First-principles data

LDA run on antiperovskite La3AlC, compare: mixture finished: calculated LDA band gap = 0.00 eV
LDA run on cubic titanium tantalum nitride Ti5Ta3N8 (Im-3m), compare: mixture finished: calculated LDA band gap = 0.00 eV
LDA run on rhombohedral palladium lead sulfide Pd3Pb2S2 (R-3m), compare: structure finished: calculated LDA band gap = 0.00 eV
LDA run on triclinic Mn2TiSi4O12 (P-1), compare: mixture finished: calculated LDA band gap = 0.54 eV
LDA run on Fe3GaTe2 (P63/mmc), compare: mixture finished: calculated LDA band gap = 0.00 eV
LDA run on Heusler Fe2TiAl, compare: mixture finished: calculated LDA band gap = 0.00 eV
LDA run on ScCuSb (P3m1), compare: mixture finished: calculated LDA band gap = 0.00 eV
LDA run on hexagonal strontium beryllium silicide SrBeSi (P6_3/mmc), compare: mixture finished: calculated LDA band gap = 0.00 eV
LDA run on rhombohedral barium scandium indium telluride BaSc6In7Te14 (R-3), compare: mixture finished: calculated LDA band gap = 0.00 eV
LDA run on BaAc3Cu2N4 (Amm2), compare: mixture finished: calculated LDA band gap = 0.00 eV
LDA run on trigonal titanium aluminum nitride Ti5Al3N3 (P3m1), compare: mixture finished: calculated LDA band gap = 0.00 eV
LDA run on triclinic barium strontium zinc oxide Ba23Sr6ZnO30 (P1), compare: mixture finished: calculated LDA band gap = 2.02 eV